Calculated properties

| Compound | Symmetry | System | Method | Result |
|---|---|---|---|---|
| cesium yttrium pyrophosphate(110) slab | P2_1/c | top layer O, then CsO and Cs | r2SCAN | outward shift δz of outer O atoms with respect to mid-slab 0.05 angstrom |
| Al4SiO8(010) slab | C2/m | top layer Al4SiO8, then Al4SiO8 | r2SCAN | outward shift δz of outer Al atoms with respect to mid-slab -0.18 angstrom; outward shift δz of outer Si atoms with respect to mid-slab -0.45 angstrom |
| Ba2Zn2Bi2O | P63/mmc | (10-11) surface, ending in half a plane of BaZn2 over O | r²SCAN+rVV10 | outward shift δz of outer Ba atoms with respect to mid-slab -0.29 angstrom; outward shift δz of outer Zn atoms with respect to mid-slab -0.33 angstrom |
| C4H3KN2O4 | C2/c | (010) surface, ending in O over C | r²SCAN+rVV10 | outward shift δz of outer O atoms with respect to mid-slab -0.45 angstrom |
| Cu6GeWS8 | P63mc | (10-10) surface, ending in half a plane of Cu4S4 over CuWS2 | r2SCAN | outward shift δz of outer S atoms with respect to mid-slab 0.06 angstrom; outward shift δz of outer Cu atoms with respect to mid-slab -0.42 angstrom |
| SrLaMnTaO6(010) slab | Pc | top layer O, then O | r²SCAN+U | outward shift δz of outer O atoms with respect to mid-slab -0.15 angstrom |
| Ag2HgSiS4(110) slab | Pmn2_1 | top layer Hg, then S | r2SCAN | outward shift δz of outer Hg atoms with respect to mid-slab -0.61 angstrom |
| TiCoP(100) slab | Pnma | top layer Ti, then Co | r2SCAN | outward shift δz of outer Ti atoms with respect to mid-slab -0.24 angstrom |
| Sc3IrO(001) slab | Cmcm | top layer a half-occupied layer of O, then Sc | r2SCAN | outward shift δz of outer O atoms with respect to mid-slab -0.10 angstrom |
| CsCd4As3(102) slab | P4/mmm | top layer Cd, then Cd and As | r²SCAN+rVV10 | outward shift δz of outer Cd atoms with respect to mid-slab -0.64 angstrom |
| ordered W0.5Mo0.5S2(0001) slab | P-3m1 | top layer S, then Mo, S, S and W | r²SCAN+rVV10 | outward shift δz of outer S atoms with respect to mid-slab 0.00 angstrom |
| Zr2CO | R-3m | (10-11) surface, ending in half a plane of O over Zr | r2SCAN | outward shift δz of outer O atoms with respect to mid-slab -0.29 angstrom |
| CuSb6O8(SO4)2(001) slab | P-1 | top layer O, then O and S | r²SCAN+rVV10 | outward shift δz of outer O atoms with respect to mid-slab 0.01 angstrom |
| D023-ZrGa3(101) slab | I4/mmm | top layer a half-occupied layer of Ga, then Ga, Ga and Zr | r2SCAN | outward shift δz of outer Ga atoms with respect to mid-slab -0.04 angstrom |
| double perovskite barium manganese tungstate(111) slab | - | top layer a half-occupied layer of Mn, then BaO3 | r²SCAN+U | outward shift δz of outer Mn atoms with respect to mid-slab -0.44 angstrom |
| calcium orthostannate(110) slab | Pbam | top layer Ca, then O | r2SCAN | outward shift δz of outer Ca atoms with respect to mid-slab -0.27 angstrom |
| nickel molybdate(110) slab | Cmcm | top layer O, then Mo and 3 O | r²SCAN+U | outward shift δz of outer O atoms with respect to mid-slab -0.10 angstrom |
| C10H8CdClN3O2(010) slab | P-1 | top layer Cl, then 2 H | r²SCAN+rVV10 | outward shift δz of outer Cl atoms with respect to mid-slab -0.27 angstrom |
| K4HgAs2(10-14) slab | R-3m | top layer K, then As | r²SCAN+rVV10 | outward shift δz of outer K atoms with respect to mid-slab 0.08 angstrom |
| Sr2YGaS5(100) slab | Cmc2_1 | top layer Sr2YGaS5, then Sr2YGaS5 | r2SCAN | outward shift δz of outer Sr atoms with respect to mid-slab -0.25 angstrom; outward shift δz of outer Ga atoms with respect to mid-slab -0.42 angstrom; outward shift δz of outer Y atoms with respect to mid-slab -0.26 angstrom |
| Ba2HfS4 | I4/mmm | (101) surface, ending in half a plane of S over Ba | r²SCAN+rVV10 | outward shift δz of outer S atoms with respect to mid-slab 0.09 angstrom |
| Cu2MgSiTe4 | I-42m | (101) surface, ending in half a plane of Mg over Te | r²SCAN+rVV10 | outward shift δz of outer Mg atoms with respect to mid-slab -1.89 angstrom |
| orthorhombic YPdAl(001) slab | - | top layer Y, then Pd | r2SCAN | outward shift δz of outer Y atoms with respect to mid-slab -0.07 angstrom |
| Ge2Te2S(010) slab | Cmc2_1 | top layer Te, then Ge | r²SCAN+rVV10 | outward shift δz of outer Te atoms with respect to mid-slab -0.09 angstrom |
| cesium tetraiodomercurate(001) slab | P2_1/m | top layer Cs, then I | r²SCAN+rVV10 | outward shift δz of outer Cs atoms with respect to mid-slab -0.24 angstrom |
| Be3N2 | P63/mmc | (10-11) surface, ending in half a plane of N over 2 Be | r2SCAN | outward shift δz of outer N atoms with respect to mid-slab -0.19 angstrom |
| Sc2Ti2N3(20-1) slab | C2/m | top layer Sc, then N | r2SCAN | outward shift δz of outer Sc atoms with respect to mid-slab -0.19 angstrom |
| Y4IrTe2Se(100) slab | P2/m | top layer a half-occupied layer of TeSe, then Y | r²SCAN+rVV10 | outward shift δz of outer Te atoms with respect to mid-slab 0.00 angstrom; outward shift δz of outer Se atoms with respect to mid-slab -0.11 angstrom |
| PtCuSn2 | P-3m1 | (10-10) surface, ending in Sn over PtCu | r2SCAN | outward shift δz of outer Sn atoms with respect to mid-slab -0.13 angstrom |
| BaHfTe3 | Pnma | (001) surface, ending in Te over Ba | r²SCAN+rVV10 | outward shift δz of outer Te atoms with respect to mid-slab 0.02 angstrom |
| TiTa3Nb(510) slab | C2/m | top layer TiTa3Nb, then TiTa3Nb | r2SCAN | outward shift δz of outer Ti atoms with respect to mid-slab 0.01 angstrom; outward shift δz of outer Ta atoms with respect to mid-slab -0.14 angstrom; outward shift δz of outer Nb atoms with respect to mid-slab -0.08 angstrom |
| Ba2MnB6O12 | R-3 | (01-15) surface, ending in O over O, O and B | r²SCAN+U | outward shift δz of outer O atoms with respect to mid-slab -0.31 angstrom |